DFT results

- interstitial O in loosely packed, low-density amorphous InGaZnO4 (4.75 g/cm³), at a site where it rests at charge 0 as a peroxide ion, with O bonded to Ga at 1.90 Å, In at 2.28 Å, and O bonded to Zn at 2.15 Å, In at 2.25 Å, In at 2.26 Å, Fermi level at the conduction band minimum, against ½O2: HISS (remark: a learned potential made the glass; not checked against measurements, and a related check on crystals missed; one site in one model; includes a lasting rearrangement of the glass) defect formation energy, q = -2 -2.07 eV
- α-cristobalite SiO2 (101) with silanol number α_OH = 4.9 nm⁻² (single silanols), C atom (in C6H16HfN2; bonded to 2 H, N and C; one of 2 alike) of the adsorbed product of the step O-H* + O-Hf(NEtMe)3* → (O)2Hf(NEtMe)2* + HNEtMe (earlier: Hf(NEtMe)4 binds at O-H and loses NEtMe as HNEtMe), coverage 0.61 per nm²: r²SCAN ΔSCF on r²SCAN+rVV10 geometries (remark: not checked against measurements; the product may have lower forms) C 1s binding energy shift relative to C bonded to 2 H, N and C in gas-phase Hf(NEtMe)4 0.33 eV, initial-state part of the C 1s shift (relative to C bonded to 2 H, N and C in gaseous Hf(NEtMe)4) 0.75 eV, final-state (screening) part of the C 1s shift (relative to C bonded to 2 H, N and C in gaseous Hf(NEtMe)4) -0.42 eV